| formula | symmetry | theory | volume [Å³/atom] |
|---|---|---|---|
| LaSm₂Th₄N₇ | R-3m, No. 166 | r2SCAN | 17.2 |
| La₃Cu₃BiSb₃ | R3c, No. 161 | HSE06 | 24.4 |
| Al2WSiON4 | P3m1 | r²SCAN+rVV10 | 9.8 |
| PbSnS2 | R-3m | r2SCAN | 25.7 |
| MgCu₃ | Pm-3m, No. 221 | r2SCAN | 12.9 |
| TcGa₂Sn | P4₂/mnm, No. 136 | r²SCAN+rVV10 | 19.4 |
| RuGaAl | Fdd2, No. 43 | r2SCAN | 13.8 |
| Nb₄VO₅ | R-3m, No. 166 | r²SCAN+U | 12.3 |